* HfNiCuAl (P$\bar{3}$m1): optB86b-vdW calculated band-gap energy 0.00 eV
* Zr4S5Se2Te (P3m1): rev-vdW-DF2 calculated band-gap energy 0.00 eV
* Ti3Zn (Pm-3m): r²SCAN calculated band-gap energy 0.00 eV
* KO (potassium peroxide) (Cmce): PBE0 calculated band-gap energy 4.88 eV
* ZrTiSe$_2$S$_2$ (P2$_1$/m), superlattice, 2/2 stacking: HSE06+D3(BJ) calculated band-gap energy 0.48 eV
* MnFe$_3$PdNi (Pm): HSE12 calculated band-gap energy 0.00 eV
* CoPt$_3$ (Pm$\bar{3}$m): GGA-PBEsol calculated band-gap energy 0.00 eV
* Ir2GaGe (Pmc21), 1 + 1 superlattice: MS-B86bl calculated band-gap energy 0.00 eV